Calculated properties

barium aluminum tantalate (Ba$_2$AlTaO$_6$) in #225 was studied in r²SCAN, where its cell length a equals 7.974 angstrom, its density equals 7.580 g/cm³, its average nearest-neighbor distance equals 2.149 angstrom, its shortest Ba–neighbor distance in the first coordination shell equals 2.819 angstrom and its first-shell Ba bond distance (max.) equals 2.819 angstrom.
Within r²SCAN, Zn$_3$Hg$_2$MgTe$_6$ in #156 (-1.2% uniaxial strain along [0001]) is found to have a calculated E$_g$ of 0.78 eV.
Within r²SCAN, CdB2SiO6 in R-3 is found to have a direction-averaged hole mass m$_h$ (harmonic mean) of 1.675 m₀.
half-Heusler BiNiLu was studied in HSE06, where its calculated minimum vertical band gap equals 0.925 eV.